Simulation summary

ordered Ta0.875Nb0.125N (C2, No. 5), oxygen-for-nitrogen substitution (O_N) (site 4 of 4), sublattice concentration 1/24 by MACE-MPA-0 (machine-learned potential) → substitutional energy -0.3 eV
In8La2Rh (Cmmm, No. 65), tin-for-indium substitution (Sn_In) (site 1 of 3), sublattice concentration 1/24 by r²SCAN → substitutional energy -0.1 eV
uranium oxysulfide (P4/nmm, No. 129), chlorine-for-sulfur substitution (Cl_S), sublattice concentration 1/8 by GGA-PBEsol → substitutional energy 0.0 eV
tellurium trioxide (P6_322, No. 182), tantalum-for-tellurium substitution (Ta_Te), sublattice concentration 1/12 by GGA-PBEsol → substitutional energy -5.7 eV
As7Ga6In (Imm2, No. 44), antimony-for-arsenic substitution (Sb_As) (site 4 of 4), sublattice concentration 1/14 by MACE-MPA-0 (machine-learned potential) → substitutional energy 0.5 eV
InN2Y3 (P6_3/mmc, No. 194), hafnium-for-yttrium substitution (Hf_Y) (6-fold site), sublattice concentration 1/18 by GGA-PBEsol → substitutional energy 0.1 eV
breyite (CaSiO3) (P-1), In substituting for Ca (site 3 of 3), 1 in 6 by BLYP (remark: doubtful: it includes the strain energy of another functional's geometry) → substitutional energy 5.6 eV
chalcopyrite MgSiAs2 (I-42d), Nb substituting for Mg, 1 in 16 by r2SCAN+D3(BJ) → substitutional energy 2.9 eV
Co3RuSi8 (Fmmm, No. 69), gold-for-cobalt substitution (Au_Co) (site 2 of 2), sublattice concentration 1/6 by TM (remark: doubtful: it includes the strain energy of another functional's geometry) → substitutional energy 1.7 eV
ZrSn3S4Se4 (C2/m), Br substituting for S (next to 2 Sn and 1 Zr), 1 in 8 by SevenNet-l3i5 (machine-learned potential) → substitutional energy -0.8 eV
CuIr2Ta (P4/mmm, No. 123), molybdenum-for-tantalum substitution (Mo_Ta), sublattice concentration 1/8 by HSE → substitutional energy 2.5 eV
ZrNi2Si2 (I4/mmm), Sn substituting for Si, 1 in 10 by r²SCAN → substitutional energy 2.0 eV
AgAl3Ni2 (P3m1, No. 156), copper-for-nickel substitution (Cu_Ni) (6-fold site), sublattice concentration 1/8 by SCAN (remark: doubtful: it includes the strain energy of another functional's geometry) → substitutional energy 0.7 eV
Ga4NPAs2 (I-42m), Al substituting for Ga, 1 in 16 by GGA-PBEsol → substitutional energy -0.6 eV
MgPdRhZn (F-43m, No. 216), calcium-for-magnesium substitution (Ca_Mg), sublattice concentration 1/8 by LDA (remark: doubtful) → substitutional energy 0.9 eV
Cd3Hg2Zn2S7 (Cm), Bi substituting for Hg (site 1 of 2), 1 in 6 by GGA-PBEsol → substitutional energy 1.1 eV